Calculations on the Mg primary knock-on atom (PKA) in magnesium oxide (MgO) (space group Fm-3m) (bonded to 6 O, 184-atom cell at 0 K, kicked along [-1 -0.15 0.14], 12° from pointing at a bonded neighbour, on a line that passes 0.4 Å from the O atom 2.0 Å ahead, one trajectory after a recoil of 81 eV) with r²SCAN molecular dynamics yield a potential energy over the perfect crystal's (at 34.13 fs) of 46.94 eV, a potential energy over the perfect crystal's (at 52.39 fs) of 52.99 eV, a potential energy over the perfect crystal's (at 76.65 fs) of 49.40 eV, a potential energy over the perfect crystal's (at 114.34 fs) of 39.84 eV, a potential energy over the perfect crystal's (at 173.14 fs) of 34.66 eV and a potential energy over the perfect crystal's (at 257.46 fs) of 27.28 eV. Calculations on the Hf primary knock-on atom (PKA) in hafnium oxide (HfO₂) (monoclinic baddeleyite structure, axes a < b < c, β = 99°, bonded to 7 O, 192-atom cell at 0 K, kicked along [1 0.27 -0.19], 39° from pointing at a bonded neighbour, on a line that passes 0.9 Å from the O atom 4.3 Å ahead, one trajectory after a recoil of 11.9 eV) with r²SCAN molecular dynamics (remark: may be off, as a trajectory didn't conserve energy well) yield a potential energy over the perfect crystal's (at 8.04 fs) of 0.99 eV, a potential energy over the perfect crystal's (at 14.78 fs) of 2.49 eV, a potential energy over the perfect crystal's (at 18.45 fs) of 3.30 eV, a potential energy over the perfect crystal's (at 29.7 fs) of 5.67 eV, a potential energy over the perfect crystal's (at 40.95 fs) of 6.84 eV and a potential energy over the perfect crystal's (at 63.45 fs) of 7.96 eV. Calculations on the N primary knock-on atom (PKA) in N4 Si3 (β-Si3N4 structure, on a threefold axis, bonded to 3 Si, 182-atom cell at 0 K, kicked about 3° off [-1010], 50° from pointing at a bonded neighbour, on a line that passes 1.3 Å from the Si atom 1.1 Å ahead, one trajectory after a recoil of 14.3 eV) with r²SCAN molecular dynamics yield a potential energy over the perfect crystal's (at 2.43 fs) of 1.73 eV, a potential energy over the perfect crystal's (at 4.18 fs) of 3.99 eV, a potential energy over the perfect crystal's (at 5.13 fs) of 5.08 eV, a potential energy over the perfect crystal's (at 8.36 fs) of 7.02 eV, a potential energy over the perfect crystal's (at 12.24 fs) of 8.43 eV and a potential energy over the perfect crystal's (at 17.06 fs) of 9.50 eV. Calculations on the Al primary knock-on atom (PKA) in aluminum nitride (AlN) (space group P6₃mc) (wurtzite structure, bonded to 4 N, 192-atom cell at 0 K, kicked about 3° off [11-20], 33° from pointing at a bonded neighbour, on a line that passes 0.2 Å from the Al atom 3.1 Å ahead, one trajectory after a recoil of 61.6 eV) with r²SCAN (remark: not checked against measurements) yield a potential energy over the perfect crystal's (at the trajectory's highest frame) of 45.10 eV. Calculations on a recoiling Al atom in Al2O3 (corundum structure, bonded to 6 O, 190-atom cell at 0 K, kicked along [1 -0.1 -0.9 0.02], 42° from pointing at a bonded neighbour, on a line that passes 0.5 Å from the Al atom 2.8 Å ahead, one trajectory after a recoil of 88.7 eV) with RPBE on r²SCAN geometries (remark: not checked against measurements) yield a potential energy over the perfect crystal's (at the trajectory's highest frame) of 59.84 eV. Calculations on a recoiling Si atom in Si (space group Fd-3m) (bonded to 4 Si, 144-atom cell at 0 K, kicked about 3° off [-2-1-1], 59° from pointing at a bonded neighbour, on a line that passes 0.8 Å from the Si atom 4.4 Å ahead, one trajectory after a recoil of 11.9 eV) with RPBE on r²SCAN geometries (remark: not checked against measurements) yield a potential energy over the perfect crystal's (at the trajectory's highest frame) of 9.67 eV. Calculations on the C primary knock-on atom (PKA) in C1 Si1 (space group F-43m) (bonded to 4 Si, 184-atom cell at 0 K, kicked about 3° off [110], 33° from pointing at a bonded neighbour, on a line that passes 0.2 Å from the C atom 3.1 Å ahead, one trajectory after a recoil of 24.8 eV) with PBEsol on r²SCAN geometries (remark: not checked against measurements) yield a potential energy over the perfect crystal's (at the trajectory's highest frame) of 19.08 eV. With RPBE on r²SCAN geometries, we obtain for the Si primary knock-on atom (PKA) in O2 Si1 (α-quartz structure, bonded to 4 O, 180-atom cell at 0 K, kicked about 3° off the line of one of its bonds, away from that neighbour, 66° from pointing at a bonded neighbour, 68° from the c axis, on a line that passes 1.4 Å from the Si atom 4.7 Å ahead, one trajectory after a recoil of 39.1 eV) (remark: not checked against measurements) a potential energy over the perfect crystal's (at the trajectory's highest frame) of 30.34 eV. Calculations on the C primary knock-on atom (PKA) in C (space group Fd-3m) (bonded to 4 C, 184-atom cell at 0 K, kicked along [0.69 1 -0.38], 54° from pointing at a bonded neighbour, on a line that passes 0.8 Å from the C atom 4.3 Å ahead, one trajectory after a recoil of 46.9 eV) with HSE06 on r²SCAN geometries (remark: not checked against measurements) yield a potential energy over the perfect crystal's (at the trajectory's highest frame) of 38.56 eV. With PBEsol on r²SCAN geometries, we obtain for a recoiling Ge atom in SiGe (space group F-43m) (bonded to 4 Si, 144-atom cell at 0 K, kicked along [-0.2 -1 -0.57], 29° from pointing at a bonded neighbour, on a line that passes 1.2 Å from the Si atom 2.1 Å ahead, one trajectory after a recoil of 22.6 eV) (remark: not checked against measurements) a potential energy over the perfect crystal's (at the trajectory's highest frame) of 16.45 eV.